| Formula | Space group | Case | Method | Remark | Initial-state Zn 2p core-level binding energy shift relative to the pristine crystal for an atom 2.8 Å from the defect center [eV] | Initial-state Ga 2p core-level binding energy shift relative to the pristine crystal for an atom 3.5 Å from the defect center [eV] | Initial-state Ga 2p core-level binding energy shift relative to the pristine crystal for an atom 3.6 Å from the defect center [eV] | Initial-state Zn 2p core-level binding energy shift relative to the pristine crystal for an atom 4.2 Å from the defect center [eV] | Initial-state Zn 2p core-level binding energy shift relative to the pristine crystal for an atom 4.4 Å from the defect center [eV] | Initial-state Ga 2p core-level binding energy shift relative to the pristine crystal for an atom 4.9 Å from the defect center [eV] |
|---|---|---|---|---|---|---|---|---|---|---|
| InGaZnO4 | P2/m | Al on Ga's site next to Sn on Ga's site, Ga and Zn ordered in rows, charge +1 | DFT (r2SCAN) | such values missed their lab check, which had only other elements | 0.58 | 0.32 | 0.56 | 0.27 | 0.51 | 0.18 |